Computed values

| compound | symmetry | case | observed | theory | remark | result |
|---|---|---|---|---|---|---|
| ordered KTe0.5Se1.5 (001) | P21/c | 18.8 Å slab | - | hybrid DFT (HSE06) | - | average nearest-neighbor distance 2.765 angstrom; film thickness t from the outermost nuclear positions 17.95 angstrom; smallest interatomic separation 2.459 angstrom |
| Ca2Mg3Y | P4/mmm | - | - | hybrid DFT (HSE06) | doubtful: it includes the strain energy of another functional's geometry | enthalpy of formation -0.1 eV/atom |
| Mg3RhPd2Ga3 | P-62m | point defect Cu_Mg, 1-in-9 replacement | - | r²SCAN+SOC | - | average DOS within approximately ±0.4 eV of the Fermi level 0.394 states/eV per atom |
| α-tin(II) selenide | Pnma | - | band gap = 0.9 eV (Pnma, indirect) | hybrid DFT (HSE06) | - | theoretical largest energy gap near the Fermi level 1.093 eV; theoretical occupied-unoccupied gap 1.093 eV |
| Sr4S3 (10-11) | R-3m | 3.6 Å slab | - | rev-vdW-DF2 | doubtful: it includes the strain energy of another functional's geometry | surface energy σ 0.7 J/m2 |
| IrCo4Ag3 (11-20) | P3m1 | 4.0 Å slab | - | DFT-PBEsol | - | vacuum work function 4.5 eV |
| CsAuTeSe2 | C2/c | - | - | PBEsol+D3 | - | CBM effective mass 0.41 m_0 |
| Sr2RhPtN | P4/mmm | point defect C_N, 1-in-6 replacement | - | MS-PBEl | doubtful: it includes the strain energy of another functional's geometry | ΔE_sub 1.6 eV |
| GeSi11 | C222 | As substituting for Ge, 1 in 4 | - | DFT (r2SCAN) | - | unit-cell parameter a 5.461 angstrom; unit-cell edge length b 16.37 angstrom; unit-cell parameter c 5.449 angstrom; average distance from the dopant site to its 4 nearest neighbors 2.426 angstrom; volume change per atom -0.233 % |
| Zr5Te6 | P-3m1 | point defect W_Zr (site 2 of 4), 1-in-15 replacement | - | SG4 | - | average DOS within approximately ±0.4 eV of the Fermi level 0.630 states/eV per atom |
| La8AgSn2 | C2/m | (010) surface, 8.0 Å film | - | DFT (r2SCAN) | - | average DOS within approximately ±0.2 eV of the Fermi level 1.229 states/eV per atom |
| Fe5B2Si | I4/mcm | point defect Pt_Si, 1-in-4 replacement | - | MACE-MPA-0 (machine-learned potential) | - | ΔE_sub 2.4 eV |